With SOGGA, we obtain for AgCoRu₆ (P4/mmm) an electronic DOS in a window of about ±0.4 eV centered on the Fermi energy of 1.315 states/eV per atom.